According to optB86b-vdW on r2SCAN geometries, Ir$_\text{i}$ in tetragonal dititanium nitride (space group P4$_2$/mnm) (remark: not checked against measurements; a lower, disordered structure isn't counted) has a solution energy of Ir relative to bulk Ir of 3.80 eV.
At the PBEsol on r2SCAN geometries level, Y$_\text{Al}$ in cubic OsAl (space group Pm-3m) (chemical potentials bounded by the elemental phases or spontaneous vacancy formation, competing compounds not considered) (remark: not checked against measurements) shows a heat of solution of bulk yttrium at the Os-rich limit of 1.24 eV and a heat of solution of bulk yttrium at the Al-rich limit of 1.95 eV.
According to PBEsol on r2SCAN geometries, an additional rhenium atom in the amorphous TaB$_2$ matrix (relaxed from the largest voids, site-averaged) (remark: not checked against measurements; a learned potential made the glass; the glass settled further at some sites) has a solution energy referenced to bulk Re of 0.02 eV.
At the r2SCAN+rVV10 on r2SCAN geometries level, one Sc interstitial in porous carbon-doped oxide (SiCOH) with a methyl-to-Si ratio of 2/3 (defect charge 0, energetically preferred site of each cell, arithmetic mean over cells) (remark: not checked against measurements; the glass is a bond-switching model) shows a solution energy referenced to bulk Sc of 1.01 eV and a solution energy relative to an isolated Sc atom of -3.19 eV.
At the PBE0-D3(BJ) on r2SCAN+rVV10 geometries level, one Ar atom in non-crystalline Na$_2$Si$_2$O$_5$ (lowest-energy site in one cell, centered 2.35 Å from the nearest atom of the pristine glass, shortest contact Ar–Na 2.73 Å) (remark: not checked against measurements; a learned potential made the glass) shows a solution energy E$_{sol}$ (gas-phase reference, negative = bound) of 0.37 eV.
At the RPBE on r2SCAN geometries level, Sb$_\text{Ti}$ in orthorhombic titanium disilicide (space group Cmcm) (chemical potentials bounded by the elemental phases or spontaneous vacancy formation, competing compounds not considered) (remark: not checked against measurements) shows a heat of solution of bulk antimony at the Ti-rich limit of 5.75 eV and a heat of solution of bulk antimony at the Si-rich limit of 4.38 eV.
At the RPBE on r2SCAN geometries level, Zr$_\text{Al}$ in tetragonal niobium trialuminide (space group I4/mmm) (most stable of the symmetry-inequivalent sites, chemical-potential limits from the pure elements or the onset of spontaneous vacancies, other compounds neglected) (remark: not checked against measurements) shows a heat of solution of bulk zirconium at the Nb-rich limit of 0.31 eV and a heat of solution of bulk zirconium at the Al-rich limit of 0.86 eV.
At the r2SCAN+rVV10 on rescaled r2SCAN geometries level, Cl bound to the N vacancy in cubic tungsten mononitride (space group Pm-3m) (Cl coordinated by 4 W and 8 N, vacancy formation energy included, Cl from HCl releasing H$_2$, removed N referenced to elemental N) (remark: not checked against measurements) shows a heat of solution without zero-point correction of 3.92 eV and a solution energy including r2SCAN zero-point energy of 3.93 eV.
According to PBEsol on r2SCAN geometries, Co$_\text{Si}$ in cubic trimolybdenum silicide (space group Pm-3n) (chemical potentials bounded by the elemental phases or spontaneous vacancy formation, competing compounds not considered) (remark: not checked against measurements) has a heat of solution of bulk cobalt at the Mo-rich limit of 0.14 eV and a heat of solution of bulk cobalt at the Si-rich limit of 1.62 eV.
At the optB86b-vdW on r2SCAN geometries level, Be on Nb's site in NbN (space group P-6m2) (rich limits set by the pure elements or spontaneous vacancies, ignoring other compounds) (remark: not checked against measurements) shows a heat of solution of bulk beryllium at the Nb-rich limit of 3.41 eV and a heat of solution of bulk beryllium at the N-rich limit of 0.74 eV.
According to optB86b-vdW on r2SCAN geometries, Ti$_\text{Si}$ in hexagonal dipalladium silicide (space group P-62m) (most stable of the symmetry-inequivalent sites, chemical-potential limits from the pure elements or the onset of spontaneous vacancies, other compounds neglected) (remark: not checked against measurements) has a heat of solution of bulk titanium at the Pd-rich limit of -1.49 eV and a heat of solution of bulk titanium at the Si-rich limit of 0.53 eV.
According to PBEsol on rescaled r2SCAN geometries, He$_\text{i}$ in cubic palladium (space group Fm-3m) (ground-state site, source gas: He) (remark: not checked against measurements; run without spin, though r2SCAN would give the crystal moments) has a heat of solution without zero-point correction of 3.83 eV and a solution energy including r2SCAN zero-point energy of 3.91 eV.
According to r2SCAN meta-GGA, an additional tungsten atom in the amorphous Zr$_2$Al$_2$O$_7$ matrix (charge state +6, E$_F$ at midgap, averaged over the lowest-energy site of each cell) (remark: not checked against measurements; a learned potential made the glass) has a solution energy referenced to bulk W of 2.12 eV and a solution energy relative to an isolated W atom of -5.81 eV.
According to PBEsol on rescaled r2SCAN geometries, F$_\text{i}$ in trigonal Ni$_2$Al$_3$ (space group P-3m1) (energetically preferred site: F bonded to 2 Al, host Ni pushed off lattice sites, relative to gaseous F$_2$) (remark: not checked against measurements) has a heat of solution without zero-point correction of -2.39 eV and a solution energy including r2SCAN zero-point energy of -2.37 eV.
At the DD-PBE0 on r2SCAN geometries level, an additional indium atom in the amorphous LaAlO$_3$ matrix (defect charge 0, energetically preferred site of each cell, arithmetic mean over cells) (remark: not checked against measurements; a learned potential made the glass; charge or spin leaves the guest in some cells) shows a solution energy relative to an isolated In atom of 0.45 eV.
At the r2SCAN meta-GGA level, Cl$_\text{i}$ in orthorhombic rhodium monosilicide (space group Pnma) (lowest-energy site, Cl kicks out Si and occupies its site, Cl coordinated by 4 Rh and 3 Si, host Si displaced off-lattice, Cl referenced to HCl with H$_2$ as by-product) (remark: not checked against measurements) shows a heat of solution without zero-point correction of 5.95 eV and an E$_{sol}$ (with ZPE) of 5.95 eV.
At the RPBE on rescaled r2SCAN geometries level, interstitial O in Ti3SiC2 (space group P63/mmc) (most stable site, O taken from O2 gas) (remark: not checked against measurements; the lowest interstitial has a host atom off its site, which may take a high barrier to reach) shows a heat of solution without zero-point correction of -2.11 eV and a solution energy including r2SCAN zero-point energy of -2.07 eV.
At the r2SCAN meta-GGA level, one Sc interstitial in hydrogenated amorphous silicon carbide, a-SiC:H, at 42% H (charge state +1, E$_F$ at midgap, averaged over the lowest-energy site of each cell) (remark: not checked against measurements; the glass is a bond-switching model; the glass settled further in some cells) shows a solution energy referenced to bulk Sc of 0.42 eV and a solution energy relative to an isolated Sc atom of -3.59 eV.
According to PBEsol on rescaled r2SCAN geometries, interstitial I in Pt (space group Fm-3m) (most stable site, I taken from HI with release of H2) (remark: not checked against measurements; run without spin, though r2SCAN would give the crystal moments; the small cell strains the interstitial, raising its energy) has a heat of solution without zero-point correction of 7.71 eV and a solution energy including r2SCAN zero-point energy of 7.73 eV.
According to r2SCAN meta-GGA, an additional rhodium atom in the amorphous Zr$_2$Al$_2$O$_7$ matrix (charge state -1, E$_F$ at midgap, averaged over the lowest-energy site of each cell) (remark: not checked against measurements; a learned potential made the glass) has a solution energy referenced to bulk Rh of 3.59 eV and a solution energy relative to an isolated Rh atom of -1.81 eV.
At the RPBE on r2SCAN geometries level, Sb$_\text{Si}$ in cubic ruthenium monosilicide (space group Pm-3m) (chemical potentials bounded by the elemental phases or spontaneous vacancy formation, competing compounds not considered) (remark: not checked against measurements) shows a heat of solution of bulk antimony at the Ru-rich limit of 2.35 eV and a heat of solution of bulk antimony at the Si-rich limit of 2.82 eV.
According to r2SCAN meta-GGA, Be$_\text{C}$ in cubic columbium carbide (space group Fm-3m) (chemical potentials bounded by the elemental phases or spontaneous vacancy formation, competing compounds not considered) (remark: not checked against measurements) has a heat of solution of bulk beryllium at the Nb-rich limit of 1.64 eV and a heat of solution of bulk beryllium at the C-rich limit of 1.70 eV.
According to r2SCAN meta-GGA, Cl$_\text{i}$ in cubic RuTi (space group Pm-3m) (energetically preferred site, Cl with 2 Ru and 4 Ti neighbors, referenced to Cl$_2$ gas) (remark: not checked against measurements) has a heat of solution without zero-point correction of 5.07 eV and an E$_{sol}$ (with ZPE) of 5.12 eV.
According to PBEsol on rescaled r2SCAN geometries, Cl$_\text{i}$ in hexagonal Ti$_2$AlN (space group P6$_3$/mmc) (most favorable position, Cl surrounded by 2 Ti and 3 Al atoms, supplied by HCl decomposition with H$_2$ evolution) (remark: not checked against measurements) has a heat of solution without zero-point correction of 2.74 eV and a solution energy including r2SCAN zero-point energy of 2.75 eV.